First-principles data

CuSc$_2$Si$_2$(310) (P4/mbm) / r2SCAN / workfunction: 3.81 eV